With HISS, we obtain for Mn4Pt3Ni [P4/mmm] a calculated energy band gap of 0.00 eV.
Calculations on hexagonal CuZrGe [P6_3/mmc] with HSE06 yield a calculated energy band gap of 0.00 eV.
Calculations on tetragonal YSrSi4 [I-4m2] (in the SrYAl4 lattice) with HSE06 yield a calculated energy band gap of 0.00 eV.
With r²SCAN, we obtain for rhombohedral Hg2SeTe [R3m] (in the Cd2SeTe lattice) a calculated energy band gap of 0.00 eV.
Calculations on orthorhombic WV2Ta3 [Cmmm] with r²SCAN+SOC yield a calculated energy band gap of 0.00 eV.
Calculations on Ta2TiMo9 [Immm] with r²SCAN+SOC yield a calculated energy band gap of 0.00 eV.
Calculations on Sr2CaO3 [P-3m1] with evGW0@r²SCAN yield a calculated energy band gap of 5.57 eV.
Calculations on tetragonal CrCu2S4 [I-42m] (pressurized to 2 GPa) with M11-L yield a calculated energy band gap of 0.57 eV.